DFT results

- CdZn5S6 (R3), neutral H interstitial, 24-atom cell, from the pure elements: PBEsol defect formation energy 2.08 eV
- Al1 As2 Ga1 (#1), neutral Al monovacancy (V_Al) (site 1 of 3), 24-atom cell, from the pure elements: PET-OMat-S (machine-learned potential) defect formation energy 3.53 eV